Relaxed structures from a DFT study of these cases:
- an O vacancy with added 2 H near the interface of Al2O3 on Ge(001)
- an O vacancy near the interface of Al2O3 on Ge(001)

They can include metastable forms and reference structures, such as a clean host or a free molecule. Learned potentials proposed many of the starting structures, and made any amorphous part.

A periodic cell (Al52Ge96H6O89, charge +1, net moment 1 μB), relaxed in r2SCAN:
243
Lattice="11.3521 0 0 0 11.3521 0 0.9681 0.4424 29.8057" pbc="T T T"
O 8.507 8.718 0.086
Ge 4.994 10.553 0.412
Ge 2.042 1.951 0.53
Ge 4.379 4.224 0.487
Ge 7.438 1.417 0.652
Ge 10.579 4.869 0.734
Ge 1.059 6.531 0.815
Ge 7.442 7.421 0.844
Ge 9.86 9.688 0.876
Ge 3.342 0.307 1.888
Ge 5.96 2.924 1.91
Ge 0.287 3.031 1.925
Ge 3.066 5.737 1.954
Ge 5.816 8.792 1.973
Ge 8.839 5.84 2.11
Ge 0.225 8.46 2.072
Ge 8.759 0.07 2.152
Ge 1.745 10.105 3.207
Ge 4.457 7.246 3.329
Ge 10.272 1.539 3.373
Ge 7.331 4.39 3.365
Ge 4.628 1.585 3.493
Ge 1.757 4.303 3.463
Ge 7.33 10.007 3.517
Ge 10.181 7.221 3.624
Ge 0.353 0.115 4.757
Ge 8.796 2.957 4.773
Ge 5.926 5.841 4.768
Ge 3.073 8.673 4.754
Ge 5.982 0.125 4.897
Ge 3.161 2.939 4.897
Ge 0.313 5.738 4.867
Ge 8.764 8.652 4.955
Ge 10.219 4.338 6.237
Ge 1.697 7.232 6.235
Ge 4.517 10.042 6.217
Ge 10.251 10.094 6.247
Ge 1.732 1.498 6.253
Ge 7.418 1.551 6.269
Ge 4.562 4.416 6.253
Ge 7.341 7.196 6.275
Ge 0.289 2.921 7.64
Ge 8.803 5.77 7.635
Ge 8.84 0.143 7.69
Ge 5.988 2.984 7.667
Ge 3.129 5.819 7.661
Ge 0.274 8.632 7.663
Ge 5.926 8.64 7.651
Ge 3.153 11.452 7.661
Ge 1.721 10.055 9.042
Ge 4.567 1.536 9.081
Ge 10.247 1.558 9.111
Ge 1.717 4.341 9.056
Ge 7.422 4.384 9.084
Ge 4.541 7.231 9.08
Ge 10.204 7.177 9.078
Ge 7.368 10.051 9.063
Ge 3.128 2.929 10.511
Ge 8.835 2.988 10.52
Ge 11.639 5.731 10.485
Ge 5.989 5.814 10.453
Ge 3.105 8.645 10.463
Ge 8.748 8.588 10.473
Ge 0.355 11.49 10.461
Ge 6.005 11.503 10.521
Ge 10.25 10.035 11.737
Ge 4.606 4.381 11.841
Ge 1.724 7.176 11.842
Ge 4.514 10.065 11.862
Ge 1.72 1.512 11.991
Ge 7.44 1.599 11.955
Ge 10.266 4.332 12.005
Ge 7.346 7.171 11.969
Ge 3.194 5.793 13.226
Ge 11.571 8.588 13.156
Ge 8.975 11.476 13.201
Ge 5.867 8.654 13.303
Ge 5.972 3.037 13.365
Ge 8.8 5.741 13.398
Ge 3.136 11.407 13.396
Ge 11.652 2.87 13.502
Ge 7.375 10.192 14.441
Ge 1.485 10 14.634
Ge 4.577 1.556 14.743
Ge 1.863 4.399 14.698
Ge 10.147 7.335 14.702
Ge 4.452 7.22 14.782
Ge 7.49 4.288 14.948
Ge 10.352 1.236 14.966
Ge 6.477 0.577 15.858
Ge 11.693 5.891 15.86
Ge 8.57 8.811 15.994
Ge 6.318 6.195 16.098
Ge 2.574 8.348 16.088
Ge 8.396 2.207 16.23
Ge 3.416 3.155 16.186
H 1.926 0.626 16.411
O 7.351 7.628 16.682
Ge 11.867 0.318 16.889
O 4.744 4.056 16.946
O 1.333 7.117 16.903
H 10.988 5.128 16.997
H 6.049 11.091 17.02
O 8.966 9.822 17.363
O 2.398 2.6 17.493
O 3.316 9.055 17.457
H 11.305 1.378 17.843
O 11.921 10.213 17.842
O 6.013 6.134 17.896
O 8.644 2.379 18.088
O 6.071 9.47 18.314
Al 5.257 4.653 18.489
Al 6.609 7.73 18.594
Al 1.025 6.747 18.669
O 5.913 1.167 18.817
Al 1.661 3.369 18.808
Al 4.361 9.088 18.773
O 1.863 5.191 18.85
Al 7.109 2.317 19.085
O 11.276 3.337 19.068
Al 8.758 9.592 19.073
O 10.713 6.281 19.354
O 8.182 7.902 19.384
Al 6.053 10.929 19.42
O 6.524 3.898 19.511
Al 11.963 9.64 19.485
Al 9.864 2.3 19.621
O 1.49 8.123 19.588
O 5.002 7.733 19.66
O 4.332 4.807 19.903
O 10.279 9.204 19.88
O 4.304 10.482 19.854
O 7.748 10.707 19.998
Al 11.026 4.729 20.231
O 10.405 0.826 20.404
O 2.416 3.147 20.386
Al 9.809 7.521 20.383
O 8.054 1.913 20.486
Al 2.704 5.01 20.502
O 1.408 10.736 20.72
O 9.701 3.773 20.856
Al 5.66 4.383 21.149
Al 3.133 10.559 21.169
O 0.998 5.177 21.3
O 3.07 6.552 21.34
Al 4.6 7.525 21.401
Al 11.575 0.474 21.64
O 5.75 6.096 21.635
Al 8.109 11.642 21.558
O 11.117 7.502 21.748
Al 8.451 3.037 21.816
O 8.78 6.946 21.783
Al 2.728 2.392 21.95
Al 1.409 6.849 21.915
O 3.507 9.041 22.033
O 3.496 0.704 22.077
O 4.599 3.285 22.086
O 6.197 8.471 22.151
O 6.388 11.519 22.154
O 7.225 4.163 22.312
Al 7.101 6.969 22.291
O 0.973 1.888 22.373
O 8.854 1.55 22.678
O 8.464 10.204 22.677
Al 4.971 0.603 23.102
Al 10.024 7.105 23.078
O 11.247 10.879 23.14
Al 6.708 9.83 23.182
O 2.59 3.278 23.534
O 1.585 6.905 23.61
Al 4.317 3.449 23.845
Al 3.796 9.065 23.801
O 7.428 6.425 23.945
Al 9.741 10.212 23.946
O 5.067 10.357 23.902
Al 0.898 2.696 24.082
Al 7.099 4.585 24.096
O 10.368 5.765 24.208
O 9.96 8.434 24.213
O 4.405 7.563 24.346
O 4.839 1.826 24.358
Al 8.878 1.795 24.419
O 10.292 2.897 24.427
O 7.374 2.775 24.525
O 5.309 4.78 24.534
Al 1.014 10.917 24.564
Al 12.116 5.951 24.712
O 2.55 10.023 24.665
O 7.092 9.071 24.872
O 9.007 11.478 25.009
O 1.304 1.233 25.076
O 0.876 4.262 25.179
Al 9.928 4.408 25.39
Al 4.873 6.341 25.45
Al 7.645 7.433 25.399
O 11.212 10.05 25.597
O 8.146 4.713 25.67
Al 10.706 8.248 25.962
Al 5.175 1.442 26.097
O 11.982 6.953 26.166
O 6.574 11.691 26.207
Al 7.312 3.229 26.303
Al 6.396 9.932 26.312
O 9.041 7.6 26.44
Al 3.207 10.145 26.389
O 3.712 0.571 26.491
O 6.32 6.86 26.473
O 8.579 2.103 26.718
O 2.754 3.098 26.681
O 3.733 5.874 26.719
Al 8.388 11.606 26.742
Al 2.116 1.438 26.792
O 5.7 2.939 26.843
Al 0.894 3.843 26.961
O 10.437 4.053 27.04
O 2.721 8.498 26.971
O 4.842 9.576 26.97
O 1.675 10.968 27.246
Al 2.106 6.83 27.283
O 7.897 9.911 27.353
O 11.917 2.166 27.489
Al 11.251 10.555 27.452
Al 3.422 4.362 27.647
O 9.959 11.719 27.607
Al 10.128 2.26 27.733
O 10.701 8.891 27.674
O 1.743 5.086 27.891
Al 8.976 8.625 27.978
Al 6.378 6.801 28.287
Al 3.861 8.597 28.44
O 6.205 5.164 28.866
O 7.987 7.415 28.918
H 5.52 10.505 28.867
O 2.582 1.354 28.995
O 2.538 7.31 28.98
Al 2.117 11.028 29.015
O 5.236 7.778 29.069
H 10.948 5.026 29.177
O 9.489 2.622 29.343
O 11.754 10.777 29.316
O 3.931 3.766 29.377
O 3.281 9.906 29.464
O 7.287 0.73 29.641

A periodic cell (Al52Ge96H6O89, charge +2), relaxed in r2SCAN:
243
Lattice="11.3521 0 0 0 11.3521 0 0.9681 0.4424 29.8057" pbc="T T T"
O 8.523 8.684 0.087
Ge 5.002 10.542 0.414
Ge 2.043 1.939 0.516
Ge 4.377 4.2 0.49
Ge 7.439 1.404 0.655
Ge 10.579 4.853 0.735
Ge 1.06 6.516 0.815
Ge 7.444 7.398 0.852
Ge 9.868 9.672 0.875
Ge 3.342 0.294 1.882
Ge 5.958 2.903 1.916
Ge 0.288 3.011 1.918
Ge 3.068 5.72 1.951
Ge 5.822 8.778 1.975
Ge 8.76 0.05 2.149
Ge 8.841 5.819 2.116
Ge 0.231 8.443 2.074
Ge 1.749 10.089 3.207
Ge 4.461 7.229 3.326
Ge 10.273 1.521 3.37
Ge 7.331 4.371 3.369
Ge 4.625 1.565 3.496
Ge 1.758 4.283 3.458
Ge 7.334 9.991 3.519
Ge 10.184 7.205 3.624
Ge 0.355 0.099 4.755
Ge 8.798 2.937 4.772
Ge 5.928 5.824 4.769
Ge 3.078 8.654 4.752
Ge 5.982 0.105 4.897
Ge 3.16 2.922 4.895
Ge 0.316 5.719 4.863
Ge 8.767 8.634 4.955
Ge 10.222 4.322 6.234
Ge 1.702 7.21 6.232
Ge 4.522 10.02 6.218
Ge 10.253 10.077 6.245
Ge 1.733 1.48 6.252
Ge 7.418 1.531 6.269
Ge 4.563 4.397 6.251
Ge 7.344 7.179 6.277
Ge 0.291 2.904 7.638
Ge 8.809 5.755 7.632
Ge 8.841 0.122 7.687
Ge 5.987 2.964 7.663
Ge 3.133 5.799 7.66
Ge 0.28 8.614 7.655
Ge 5.93 8.62 7.655
Ge 3.153 11.43 7.656
Ge 1.725 10.029 9.039
Ge 4.566 1.51 9.076
Ge 10.251 1.537 9.105
Ge 1.72 4.321 9.056
Ge 7.425 4.366 9.074
Ge 4.545 7.209 9.082
Ge 10.213 7.163 9.074
Ge 7.373 10.033 9.068
Ge 5.996 5.788 10.45
Ge 3.125 2.895 10.507
Ge 8.837 2.97 10.504
Ge 11.651 5.719 10.48
Ge 3.11 8.623 10.461
Ge 8.764 8.573 10.475
Ge 0.356 11.465 10.452
Ge 6.005 11.487 10.519
Ge 4.608 4.343 11.829
Ge 1.719 7.168 11.849
Ge 10.251 10.035 11.751
Ge 7.441 1.589 11.943
Ge 4.513 10.05 11.862
Ge 1.713 1.477 11.992
Ge 10.266 4.318 11.983
Ge 7.354 7.155 11.957
Ge 3.21 5.762 13.204
Ge 11.56 8.564 13.161
Ge 8.957 11.476 13.199
Ge 5.886 8.639 13.282
Ge 5.985 3.023 13.366
Ge 8.803 5.715 13.381
Ge 3.132 11.379 13.399
Ge 11.633 2.844 13.477
Ge 7.369 10.186 14.439
Ge 1.603 9.834 14.648
Ge 4.626 1.49 14.743
Ge 1.832 4.384 14.66
Ge 4.545 7.13 14.748
Ge 10.145 7.301 14.695
Ge 10.253 1.317 14.965
Ge 7.502 4.282 14.957
Ge 6.488 0.523 15.932
Ge 11.719 5.891 15.854
Ge 8.584 8.799 15.963
Ge 3.484 3.189 16.066
Ge 6.378 6.198 16.114
Ge 2.767 8.239 16.051
H 1.69 0.915 16.164
Ge 8.343 2.223 16.24
Ge 11.858 11.245 16.289
O 7.332 7.675 16.686
O 1.426 7.084 16.856
O 4.671 4.085 16.981
H 11.039 5.141 17.014
H 6.137 11.045 17.131
H 2.051 1.674 17.229
O 9.066 9.788 17.316
O 3.438 9.132 17.357
O 2.436 2.533 17.542
O 6.023 6.16 17.902
O 11.873 10.811 17.975
O 8.64 2.405 18.072
Al 5.257 4.693 18.496
O 6.154 9.561 18.458
Al 1.059 6.793 18.63
Al 6.605 7.784 18.618
Al 4.418 9.203 18.742
O 5.92 1.169 18.829
O 1.853 5.181 18.832
Al 1.628 3.383 18.857
O 11.255 3.318 19.031
Al 8.747 9.616 19.026
Al 7.102 2.333 19.072
O 10.759 6.313 19.342
O 1.484 8.286 19.35
O 8.203 7.912 19.371
Al 11.934 9.785 19.4
O 6.513 3.917 19.501
Al 9.833 2.311 19.634
O 4.966 7.776 19.617
O 10.293 9.231 19.818
Al 6.047 11.062 19.758
O 4.308 4.8 19.895
O 4.237 10.538 19.855
O 7.86 10.76 19.991
Al 11.023 4.751 20.209
O 10.399 0.867 20.434
O 2.406 3.143 20.389
Al 9.836 7.559 20.353
O 8.094 1.983 20.455
Al 2.694 5.019 20.497
O 1.366 10.75 20.74
O 9.718 3.81 20.866
Al 5.641 4.367 21.135
Al 3.079 10.553 21.164
O 0.997 5.158 21.296
O 3.023 6.599 21.268
Al 4.585 7.54 21.351
Al 8.083 0.328 21.529
O 6.228 0.323 21.641
O 5.716 6.089 21.59
Al 11.561 0.494 21.654
O 11.15 7.519 21.749
Al 8.456 3.076 21.814
O 8.804 6.951 21.755
Al 2.702 2.387 21.966
Al 1.405 6.802 21.968
O 3.518 9.044 22.02
O 3.439 0.7 22.07
O 4.585 3.272 22.072
O 6.232 8.417 22.13
Al 7.113 6.893 22.245
O 7.215 4.192 22.304
O 0.95 1.911 22.387
O 8.754 1.567 22.689
O 8.326 10.291 22.758
Al 5.018 0.643 22.917
Al 10.022 7.12 23.068
O 11.214 10.899 23.147
Al 6.742 9.619 23.303
O 2.595 3.268 23.552
O 1.647 6.838 23.641
O 5.182 10.403 23.738
Al 4.326 3.427 23.842
Al 3.844 9.116 23.772
O 7.435 6.413 23.922
Al 9.719 10.243 23.966
Al 0.889 2.697 24.095
Al 7.085 4.586 24.101
O 10.368 5.785 24.205
O 9.927 8.458 24.193
O 4.9 1.787 24.271
Al 8.854 1.809 24.434
O 10.265 2.907 24.408
O 4.452 7.627 24.358
O 7.366 2.802 24.541
O 5.292 4.791 24.511
O 2.591 10.052 24.639
Al 1.021 10.922 24.558
Al 12.11 5.94 24.735
O 7.082 8.986 24.956
O 9.014 11.499 25.034
O 1.29 1.234 25.082
O 0.847 4.252 25.185
Al 9.927 4.412 25.39
Al 4.855 6.355 25.441
Al 7.662 7.332 25.439
O 11.223 10.045 25.587
O 8.14 4.742 25.679
Al 5.193 1.411 26.03
Al 10.703 8.256 25.962
O 11.973 6.96 26.166
O 6.584 11.655 26.205
Al 7.301 3.25 26.322
O 3.716 0.573 26.447
Al 6.421 9.902 26.385
Al 3.207 10.145 26.387
O 6.313 6.804 26.485
O 9.059 7.578 26.453
O 8.562 2.112 26.731
O 2.738 3.105 26.674
O 3.711 5.878 26.698
Al 2.124 1.439 26.8
O 5.676 2.921 26.793
Al 8.387 11.612 26.765
Al 0.887 3.837 26.972
O 10.427 4.047 27.041
O 2.712 8.502 26.966
O 4.837 9.57 26.965
O 1.683 10.968 27.24
Al 2.096 6.834 27.283
O 7.922 9.905 27.387
O 11.915 2.163 27.5
Al 11.257 10.563 27.454
Al 3.412 4.366 27.639
O 9.963 11.727 27.61
Al 10.125 2.262 27.743
O 10.707 8.899 27.668
O 1.733 5.089 27.888
Al 8.995 8.607 28.002
Al 6.377 6.773 28.3
Al 3.852 8.587 28.442
O 6.207 5.134 28.868
O 7.986 7.395 28.923
H 5.523 10.487 28.874
O 2.598 1.344 28.97
O 2.532 7.308 28.978
Al 2.121 11.021 29.014
O 5.232 7.764 29.055
H 10.944 5.017 29.179
O 11.758 10.773 29.315
O 9.486 2.621 29.352
O 3.925 3.76 29.367
O 3.285 9.9 29.464
O 7.292 0.718 29.63

A periodic cell (Al52Ge96H6O89, charge +2), relaxed in r2SCAN:
243
Lattice="11.3521 0 0 0 11.3521 0 0.9681 0.4424 29.8057" pbc="T T T"
O 8.51 8.734 0.083
Ge 4.973 10.588 0.387
Ge 2.028 1.966 0.523
Ge 4.368 4.238 0.481
Ge 7.436 1.443 0.631
Ge 10.556 4.901 0.704
Ge 1.041 6.559 0.793
Ge 7.432 7.45 0.837
Ge 9.854 9.711 0.864
Ge 3.33 0.336 1.887
Ge 5.956 2.954 1.909
Ge 0.268 3.067 1.901
Ge 3.053 5.771 1.938
Ge 5.798 8.828 1.95
Ge 8.748 0.097 2.144
Ge 8.83 5.873 2.102
Ge 0.224 8.493 2.071
Ge 1.73 10.151 3.201
Ge 4.435 7.292 3.305
Ge 10.25 1.584 3.35
Ge 1.732 4.348 3.44
Ge 7.316 4.433 3.355
Ge 4.612 1.626 3.482
Ge 7.303 10.049 3.497
Ge 10.164 7.264 3.611
Ge 0.329 0.173 4.75
Ge 3.059 8.717 4.748
Ge 8.781 3.005 4.766
Ge 5.907 5.894 4.756
Ge 5.964 0.169 4.895
Ge 3.141 2.992 4.884
Ge 0.298 5.783 4.862
Ge 8.746 8.703 4.946
Ge 1.701 1.569 6.239
Ge 10.197 4.395 6.227
Ge 4.534 4.478 6.232
Ge 1.674 7.288 6.222
Ge 4.494 10.095 6.209
Ge 10.225 10.158 6.23
Ge 7.397 1.604 6.254
Ge 7.311 7.258 6.261
Ge 3.116 0.16 7.644
Ge 8.783 5.837 7.625
Ge 8.815 0.202 7.691
Ge 0.273 3.001 7.652
Ge 5.96 3.042 7.65
Ge 3.111 5.883 7.659
Ge 0.254 8.701 7.652
Ge 5.905 8.699 7.658
Ge 4.515 1.608 9.044
Ge 1.693 10.123 9.037
Ge 10.223 1.626 9.097
Ge 1.688 4.444 9.07
Ge 7.383 4.458 9.052
Ge 4.506 7.303 9.082
Ge 10.171 7.267 9.056
Ge 7.341 10.119 9.066
Ge 5.937 0.215 10.494
Ge 11.679 0.208 10.464
Ge 3.104 3.002 10.503
Ge 8.803 3.065 10.498
Ge 5.968 5.886 10.452
Ge 11.617 5.87 10.5
Ge 3.074 8.721 10.48
Ge 8.738 8.662 10.49
Ge 4.567 4.466 11.823
Ge 10.209 10.142 11.761
Ge 7.338 1.701 11.877
Ge 10.216 4.455 11.942
Ge 1.663 7.337 11.912
Ge 4.472 10.143 11.878
Ge 1.69 1.591 11.979
Ge 7.317 7.249 11.966
Ge 8.874 0.25 13.142
Ge 3.148 5.869 13.213
Ge 5.95 3.128 13.345
Ge 5.842 8.727 13.319
Ge 11.532 8.774 13.294
Ge 11.609 3.001 13.434
Ge 8.78 5.821 13.403
Ge 3.105 11.491 13.419
Ge 7.371 10.252 14.45
Ge 4.579 1.634 14.706
Ge 1.829 4.464 14.681
Ge 10.124 7.393 14.736
Ge 10.28 1.393 14.783
Ge 4.454 7.236 14.759
Ge 1.493 10.182 14.822
Ge 7.5 4.322 14.932
Ge 6.426 0.602 15.863
Ge 11.65 5.915 15.881
Ge 8.555 8.853 16.016
Ge 3.387 3.192 16.148
Ge 6.319 6.217 16.092
Ge 2.584 8.29 16.114
Ge 8.392 2.19 16.233
O 7.325 7.659 16.664
O 4.711 4.068 16.937
O 1.308 7.102 16.945
H 10.928 5.118 16.977
H 5.887 11.136 16.995
Ge 1.199 11.215 17.086
H 11.568 1.012 17.243
O 2.321 2.58 17.388
O 8.976 9.825 17.397
H 2.669 11.526 17.351
O 3.308 8.873 17.548
O 6.027 6.119 17.883
O 8.66 2.343 18.072
O 0.675 9.883 18.05
O 6.075 9.452 18.317
Al 5.275 4.632 18.476
Al 6.612 7.709 18.606
Al 1.024 6.674 18.709
O 5.932 1.136 18.815
Al 1.67 3.321 18.775
O 1.888 5.133 18.816
Al 4.394 9.05 18.812
O 11.285 3.265 19.03
Al 7.129 2.285 19.084
Al 8.778 9.561 19.105
O 10.689 6.214 19.324
O 8.188 7.862 19.37
Al 6.065 10.904 19.434
O 6.55 3.871 19.489
Al 9.883 2.248 19.618
O 5.041 7.699 19.689
Al 11.972 9.459 19.714
O 4.35 4.751 19.888
O 1.467 7.903 19.866
O 4.309 10.457 19.866
O 10.254 9.136 19.959
O 7.751 10.665 20.02
Al 11.036 4.667 20.203
O 10.462 0.778 20.363
O 2.432 3.083 20.351
Al 9.766 7.435 20.387
O 8.08 1.866 20.475
Al 2.724 4.953 20.497
O 9.723 3.715 20.844
O 1.422 10.645 20.813
Al 5.673 4.338 21.14
O 1.013 5.154 21.237
Al 3.162 10.52 21.207
O 3.121 6.457 21.374
Al 4.611 7.46 21.425
O 5.766 6.04 21.64
Al 8.092 11.599 21.58
Al 11.578 0.448 21.651
O 11.062 7.434 21.729
Al 8.469 2.996 21.809
Al 1.415 6.885 21.779
O 8.751 6.874 21.787
Al 2.74 2.358 21.937
O 3.518 8.985 22.033
O 3.503 0.672 22.091
O 4.607 3.241 22.073
O 6.192 8.424 22.172
O 6.376 11.487 22.156
O 7.238 4.11 22.309
Al 7.092 6.925 22.311
O 0.979 1.866 22.362
O 8.87 1.507 22.671
O 8.449 10.17 22.695
Al 4.973 0.572 23.121
Al 10.011 7.067 23.075
O 11.231 10.86 23.146
Al 6.699 9.786 23.198
O 2.598 3.252 23.515
O 1.542 6.924 23.509
Al 4.323 3.423 23.832
Al 3.784 9.017 23.805
O 5.059 10.318 23.909
O 7.422 6.39 23.961
Al 9.734 10.18 23.954
Al 0.907 2.681 24.067
Al 7.11 4.545 24.094
O 10.37 5.738 24.202
O 9.951 8.402 24.211
O 4.846 1.805 24.363
Al 8.893 1.767 24.412
O 10.302 2.873 24.419
O 4.402 7.522 24.352
O 7.387 2.736 24.53
O 5.319 4.744 24.531
Al 12.139 5.947 24.643
Al 1.012 10.893 24.557
O 2.55 10 24.659
O 7.093 9.043 24.886
O 9.013 11.456 25.015
O 1.311 1.212 25.06
O 0.894 4.257 25.151
Al 9.941 4.392 25.378
Al 4.893 6.306 25.447
Al 7.656 7.405 25.405
O 11.214 10.023 25.594
O 8.157 4.683 25.666
Al 10.721 8.216 25.95
Al 5.184 1.429 26.102
O 12.015 6.937 26.119
O 6.58 11.673 26.212
Al 7.324 3.205 26.305
Al 6.404 9.915 26.318
O 9.054 7.573 26.444
Al 3.216 10.133 26.379
O 3.718 0.556 26.488
O 6.329 6.84 26.48
O 8.587 2.084 26.736
O 2.766 3.084 26.664
O 3.749 5.858 26.719
Al 8.398 11.592 26.746
Al 2.12 1.424 26.764
O 5.711 2.925 26.851
Al 0.907 3.837 26.935
O 10.452 4.04 27.027
O 2.735 8.487 26.961
O 4.85 9.568 26.985
O 1.682 10.956 27.239
Al 2.12 6.815 27.257
O 7.907 9.896 27.357
Al 11.26 10.532 27.441
O 11.932 2.156 27.472
Al 3.428 4.346 27.633
O 9.973 11.702 27.609
Al 10.145 2.248 27.722
O 10.719 8.863 27.672
O 1.751 5.073 27.88
Al 8.99 8.609 27.965
Al 6.382 6.799 28.289
Al 3.87 8.594 28.433
H 5.492 10.555 28.838
O 6.215 5.164 28.875
O 7.991 7.419 28.922
O 2.587 1.35 29.003
O 2.538 7.305 28.965
Al 2.126 11.024 29.005
H 10.924 5.063 29.145
O 5.239 7.772 29.082
O 9.514 2.626 29.341
O 11.762 10.773 29.31
O 3.931 3.768 29.376
O 3.284 9.897 29.468
O 7.271 0.764 29.632
